Task: estimate the CCSD(T)//ωB97X-D3(BJ) result for the PH3⁺ + Mo(CO)3 + 2e⁻ fragmentation channel of gas-phase Mo(CO)3(PH3) under electron impact (remark: not checked against measurements).
Answer: thermochemical threshold energy at 0 K 11.09 eV

Task: estimate the PBE0-D3(BJ)//ωB97X-D3(BJ) result for the gas-phase ion-pair formation e⁻ + SiI(NMe2)3 → SiI(NMe2)2⁻ + NMe2⁺ (rearranged) + e⁻ (remark: not checked against measurements).
Answer: thermochemical threshold energy at 0 K 7.92 eV

Task: estimate the PBE0-D3(BJ)//ωB97X-D3(BJ) result for the gas-phase dissociative electron attachment e⁻ + Zr(NHMe)(NMe2)3 → Zr(NMe2)3 + NHMe⁻ (remark: not checked against measurements).
Answer: thermochemical threshold energy at 0 K 3.57 eV

Task: estimate the B2GP-PLYP-D3(BJ)//ωB97X-D3(BJ) result for the gas-phase dissociative electron attachment e⁻ + TeH(hmds) → TeH + hmds⁻ (hmds: bis(trimethylsilyl)amido) (remark: not checked against measurements).
Answer: thermochemical threshold energy at 0 K -0.22 eV